Task: estimate the r2SCAN+rVV10 result for the etch step *NH + HBr(g) → Br (held as an anion, near the surface but with no covalent bond to it) + *NH-H (HBr splitting its H-Br bond) on TiN(111), with a full layer of NH in the places of the next N (0.93 nm² cell) (remark: not checked against measurements; no saddle was found).
Answer: activation energy referenced to the starting configuration of the path 0.00 eV

Q: What does optB88-vdW//r2SCAN+rVV10 give for the reaction Ru(tmm)(CO)3 → Ru(tmm)(CO)2* + CO (Ru(tmm)(CO)3 = tricarbonyl(trimethylenemethane)ruthenium) on chlorine-functionalized SiO₂(101) in the α-cristobalite phase with 4.9 Cl per nm² (1.63 nm² surface unit cell) (remark: r2SCAN+rVV10 missed its lab check on barriers)?
A: The activation barrier from the adsorbed state is 1.74 eV and the TS energy relative to separated reactants is 1.14 eV.

Task: estimate the HSE06-D3(BJ)//r2SCAN+rVV10 with a CCSD(T) cluster correction result for the reaction SiHCl* → Si* + HCl(g) (elimination from an adsorbed fragment; the group's Cl leaves with one of its own H atoms) bridging the two atoms of one dimer (Ge and Ge) on Ge-monolayer-covered Si(001)-(2×1), H-terminated except at the reaction site (surface cell area 2.36 nm²) (remark: not checked against measurements).
Answer: ΔE‡ 2.79 eV and ΔE‡_rev (adsorbed products) 0.68 eV

Q: What does r2SCAN+rVV10 give for the reaction O-H* + HfCl4 → O-HfCl3* + HCl on amorphous WO₃ with 4.1 OH/nm² (model of the native oxide on W) (1.46 nm² surface unit cell) (remark: this method missed its lab check on barriers; one patch of a glass that a learned potential made)?
A: The activation barrier from the adsorbed state is 0.46 eV and the TS energy relative to separated reactants is -0.82 eV.

Q: What does optB88-vdW//r2SCAN+rVV10 give for the reaction O-H* + MoO2Br2 → O-MoOBr2(OH)* on beta-Si₃N₄ (0001) with 6.0 OH and 6.0 NH groups per nm² (1.50 nm² surface unit cell) (remark: r2SCAN+rVV10 missed its lab check on barriers; a lower path may exist; the slab has a lower form)?
A: The activation barrier from the adsorbed state is 1.37 eV and the TS energy relative to separated reactants is 0.54 eV.

Q: What does rev-vdW-DF2//r2SCAN+rVV10 give for the etch step CH3Cl(g) → CH3 (on 1 Si) + Cl (on 1 Si) (CH3Cl breaking its C-Cl bond) on clean Si(100) p(2×2) with asymmetric dimers (surface unit cell of 1.18 nm²) (remark: not checked against measurements)?
A: The activation energy from the adsorbed state is 0.13 eV, the TS energy relative to separated reactants is -0.46 eV and the reverse reaction barrier is 2.56 eV.

Q: What does r2SCAN+rVV10 give for the reaction Ru(CO)3(tmm·H)* + H2 → RuH(CO)3* + tmm·H2 on amorphous Ta2O5 with 4.7 OH per nm², carrying the product of O-H* + Ru(tmm)(CO)3 → O-Ru(CO)3(tmm·H)* (1.27 nm² cell) (remark: not checked against measurements; one patch of a glass that a learned potential made; the slab has a lower form)?
A: The activation barrier from the adsorbed state is 1.40 eV, the TS energy relative to separated reactants is 1.10 eV, the reaction energy before product desorption, relative to the separated reactants is -0.93 eV, the energy of the separated products relative to the separated reactants is 0.33 eV and the product desorption energy is 1.25 eV.

Q: What does RPBE//r2SCAN+rVV10 give for the reaction N (adatom) + Sb (top layer) → N (top layer) + Sb (adatom) (an adatom's exchange into the top layer) on clean Si(001)-(2×1) with a top layer of Sb (surface cell area 2.36 nm²) (remark: not checked against measurements)?
A: The E_a (relative to an intermediate) is 0.43 eV and the E_a,rev is 2.41 eV.

Task: estimate the HSE06-D3(BJ)//r2SCAN+rVV10 result for the reaction N-H* + RuCp2 → N-Ru(C5H5)* + CpH (RuCp2 = bis(cyclopentadienyl)ruthenium) on AlN(0001) with a mixed 3:1 NH₂:NH₃ termination, one group on every top Al atom (1.00 nm² surface unit cell) (remark: r2SCAN+rVV10 missed its lab check on barriers; the polar slab has an unscreened field).
Answer: activation barrier from the adsorbed state 3.82 eV and TS energy relative to separated reactants 3.23 eV

Task: estimate the RPBE//r2SCAN+rVV10 result for the etch step (*Ge)2(*GeH)GeH + HCl(g) → (*Ge)(*GeH)GeHCl + *GeH (HCl breaking the Ge-Ge back bond) on H-Ge(100) surface (2×1, 1 H on each dimer atom) (1.28 nm² supercell) (remark: r2SCAN+rVV10 missed its lab check on barriers; a lower path may exist).
Answer: activation energy from the adsorbed state 1.61 eV, barrier height relative to the separated reactants 1.76 eV, E_a,rev 1.21 eV and effective barrier (largest energy rise from an earlier to a later state along the pathway) 1.76 eV

Task: estimate the r2SCAN+rVV10 result for the reaction Mo(PhEt)2 → C16H19Mo* + H* (by C-H scission; Mo(PhEt)2 = bis(ethylbenzene)molybdenum) at a full inhibitor layer of 3-hexyne (bound by hexyne → C6H9* + ½ H2; 3.4 per nm²) on bare W(110) (1.48 nm² cell) (remark: not checked against measurements).
Answer: activation barrier from the adsorbed state 2.05 eV

Q: What does rev-vdW-DF2//r2SCAN+rVV10 give for the reaction O-GaMe2* + H2O → O-GaMe(OH)* + CH4 (co-reactant's ligand exchange; following O-H* + GaMe3 → O-GaMe2* + CH4; the grafted Ga is bonded to one O and one OH of the surface) on hydroxylated rutile SnO₂(110) with 4.7 terminal OH and 4.7 bridging OH per nm² (surface cell area 1.29 nm²) (remark: r2SCAN+rVV10 missed its lab check on barriers; sensitive to the slab's thickness)?
A: The activation energy from the adsorbed state is 1.25 eV, the transition state energy with respect to the isolated reactants is 0.50 eV and the activation energy of the reverse reaction starting from an intermediate is 2.02 eV.

Q: What does rev-vdW-DF2//r2SCAN+rVV10 give for the reaction O-Ta(NMe2)4* + H2O → O-Ta(NMe2)3(OH)* + HNMe2 (co-reactant's ligand exchange; following O-H* + Ta(NMe2)5 → O-Ta(NMe2)4* + HNMe2; the grafted Ta is bonded to two O of the surface) on amorphous InGaZnO₄ with an areal OH density of 6.9 groups/nm² (surface cell area 1.16 nm²) (remark: r2SCAN+rVV10 missed its lab check on barriers; a higher saddle may lie on the way; a lower path may exist; one patch of a glass that a learned potential made; the barrier may be largely the molecule's release from another site)?
A: The activation energy from the adsorbed state is 1.31 eV, the transition state energy with respect to the isolated reactants is 0.55 eV and the ΔE‡_rev (adsorbed products) is 1.41 eV.

Q: What does RPBE//r2SCAN+rVV10 give for the reaction BuPO3H2 → O2P(OH)Bu* + H* (by O-H scission; BuPO3H2 = butylphosphonic acid) on bare Mo(110) (1.12 nm² cell) (remark: r2SCAN+rVV10 missed its lab check on barriers)?
A: The activation barrier from the adsorbed state is 0.18 eV and the TS energy relative to separated reactants is -0.14 eV.

Q: What does RPBE//r2SCAN+rVV10 give for the reaction H* + H* → H2(g) (recombinative desorption) at neighbouring atoms of two dimers in one row (Ge-H and Sn-H) on Ge(001)-(2×1) with no spectator adsorbates around the reaction site (surface cell area 2.56 nm²) (remark: r2SCAN+rVV10 missed its lab check on barriers)?
A: The ΔE‡ is 1.06 eV and the ΔE‡_rev (adsorbed products) is 0.81 eV.

Task: estimate the RPBE//r2SCAN+rVV10 result for the reaction SiH4(g) → SiH3* + H* (dissociative adsorption) at the two atoms of one dimer (bare As and bare As) on bare GaAs(001)-β2(2×4) (one of the top dimers, in-plane cell area 2.55 nm²) (remark: r2SCAN+rVV10 missed its lab check on barriers; a lower path may exist).
Answer: activation energy from the adsorbed state 1.85 eV, transition state energy with respect to the isolated reactants 2.01 eV, E_a,rev 1.14 eV and overall reaction barrier, maximum energy rise from any state to a subsequent state 2.01 eV

Task: estimate the r2SCAN on r2SCAN+rVV10 geometries result for the reaction Si-CH3 + H2O → Si-OH + CH4 of one molecule with one Si-CH3 bond in organosilicate glass (SiCOH) with CH3/Si = 2/3 (Si₂₇C₁₈O₄₅H₅₄ model) (for the bond that gave the lowest TS in the search) (remark: barely checked against measurements; the glass is a bond-switching model; probably about 0.2 eV too low, to judge by coupled cluster on molecules).
Answer: activation barrier ΔE‡ referenced to the molecule's most stable precursor state at the bond 1.99 eV

Task: estimate the optB88-vdW//r2SCAN+rVV10 result for the reaction C2H5S* → C2H4 + S* + H* at a full inhibitor layer of ethanethiol (bound by EtSH + OH* → C2H5S* + H2O; 3.3 per nm²) on a-HfO₂ slab with 6.7 surface OH per nm² (1.19 nm² surface unit cell) (remark: r2SCAN+rVV10 missed its lab check on layers' densities and losses; one patch of a glass that a learned potential made; the reference surface relaxed to a lower form).
Answer: energy barrier to reaction 1.98 eV, reaction energy before product desorption 1.28 eV, reaction energy including product desorption 1.77 eV and product desorption energy 0.49 eV

Q: What does r2SCAN+rVV10 give for the reaction Ru(C6H6)(chd) → C12H13Ru* + H* (by C-H scission; Ru(C6H6)(chd) = (benzene)(1,3-cyclohexadiene)ruthenium) on amorphous MoO3 with 4.1 OH per nm² (a model of molybdenum's native oxide) (1.46 nm² cell) (remark: this method missed its lab check on barriers; a lower path may exist; its electronic state is in doubt; one patch of a glass that a learned potential made)?
A: The activation barrier from the adsorbed state is 1.62 eV and the TS energy relative to separated reactants is -0.23 eV.

Task: estimate the RPBE//r2SCAN+rVV10 result for the reaction F* + H* → HF (ligand's removal by adsorbed hydrogen; following HF → F* + H*) on clean Cu(111) (surface cell area 0.88 nm²) (remark: not checked against measurements).
Answer: ΔE‡ 0.96 eV and ΔE‡_rev (adsorbed products) 1.12 eV

Task: estimate the HSE06-D3(BJ)//r2SCAN+rVV10 result for the reaction PH3(g) → PH2* + H* (dissociative adsorption; PH2 goes to the Si atom and H to the C atom) at an atom of a step's edge and a top atom bonded to it (bare C and bare Si) on otherwise H-covered 4H-SiC(0001) with bilayer steps (2.62 nm² cell) (remark: r2SCAN+rVV10 missed its lab check on barriers).
Answer: activation energy from the adsorbed state 0.70 eV, transition state energy with respect to the isolated reactants -0.54 eV and E_a,rev 2.81 eV

Q: What does RPBE//r2SCAN+rVV10 give for the reaction CH3O3S* → CH3O2S* + O* at a full inhibitor layer of methanesulfonic acid (bound by MeSO3H → CH3SO3* + ½ H2; 5.7 per nm²) on bare Ru(0001) (1.57 nm² cell) (remark: r2SCAN+rVV10 missed its lab check on layers' densities and losses)?
A: The energy barrier to reaction is 1.60 eV.